vdW-DF predicts that NiCoRuSi6 [P3m1] has a D(E) averaged from about 0.2 eV below to about 0.2 eV above E_F of 0.354 states/eV per atom.
PW91 predicts that Co4SiGe [P-6m2] has a D(E) averaged from about 0.2 eV below to about 0.2 eV above E_F of 0.940 states/eV per atom.
r²SCAN gives carborundum [P63/mmc] a D(E) averaged from about 0.2 eV below to about 0.2 eV above E_F of 0.072 states/eV per atom and a relative energy E_rel (reference: P3m1 structure) of 859.9 meV atom⁻¹.
LAK predicts that Zn2Au [I4/mmm] (under uniaxial strain of +2.25% in the [110] direction, other dimensions fixed) has a D(E) averaged from about 0.2 eV below to about 0.2 eV above E_F of 0.247 states/eV per atom and an average Fermi velocity of 12.67 10⁵ m/s.
PBE gives MoPtSe3Te [P3m1] a D(E) averaged from about 0.2 eV below to about 0.2 eV above E_F of 0.434 states/eV per atom.
PBE gives SnInCu [I4mm] (remark: doubtful) a D(E) averaged from about 0.2 eV below to about 0.2 eV above E_F of 0.492 states/eV per atom and an average Fermi velocity of 9.580 10⁵ m/s.
PBEsol gives Pb2NiN2 [I4/mmm] a D(E) averaged from about 0.2 eV below to about 0.2 eV above E_F of 0.713 states/eV per atom.
PBE gives TiMoN2 [P-6m2] a D(E) averaged from about 0.2 eV below to about 0.2 eV above E_F of 0.340 states/eV per atom and an average Fermi velocity of 2.039 10⁵ m/s.
PBEsol predicts that MnCu3 [Cmmm] (-1.5% uniaxial strain along [010]) (remark: not the ground state) has a D(E) averaged from about 0.2 eV below to about 0.2 eV above E_F of 0.470 states/eV per atom, an average Fermi velocity of 4.276 10⁵ m/s, a spin polarization near the Fermi level of -31.54 %, a highest spin magnetic moment among all atomic sites of 3.167 Bohr magnetons, a total energy per atom referenced to zero strain of 0.670 meV atom⁻¹ and a uniaxial stress (tension positive) of -1.064 GPa.
PBE predicts that Al3B5C [Amm2] ((001) in-plane biaxial strain of +3%) has a D(E) averaged from about 0.2 eV below to about 0.2 eV above E_F of 0.183 states/eV per atom, a total energy per atom referenced to zero strain of 17.63 meV atom⁻¹ and a half-trace of the in-plane stress tensor (compression negative) of 10.39 GPa.
LDA gives NiAs-type AlP [P63/mmc] (-0.5% biaxial strain in the (0001) plane) a D(E) averaged from about 0.2 eV below to about 0.2 eV above E_F of 0.176 states/eV per atom, an average Fermi velocity of 5.759 10⁵ m/s, a total energy per atom referenced to zero strain of 0.545 meV atom⁻¹ and a half-trace of the in-plane stress tensor (compression negative) of -1.229 GPa.
PBE gives La2RuAlO6 [I4/m] (-1% biaxial strain in the (001) plane) a D(E) averaged from about 0.2 eV below to about 0.2 eV above E_F of 0.426 states/eV per atom, a spin polarization near the Fermi level of -89.33 % and a highest spin magnetic moment among all atomic sites of 0.678 Bohr magnetons.